First-principles data

According to r2SCAN + T-matrix and Boltzmann transport, a strontium-on-indium substitution in bixbyite In2O3 (space group Ia-3, no. 206) (In(S6) site, q = -1, without phonon-carrier scattering, n_def = 1e20 cm⁻³) (remark: this method missed its lab check on dopants that give free carriers; the defect's scattering is probably a little low) has a lattice thermal conductivity (T = 300 K, boundary mean free path Λ_b = 20 nm) of 3.59 W m-1 K-1, a lattice thermal conductivity (T = 300 K, boundary mean free path Λ_b = 100 nm) of 5.80 W m-1 K-1 and a lattice thermal conductivity (T = 300 K, boundary mean free path Λ_b = 1000 nm) of 9.67 W m-1 K-1.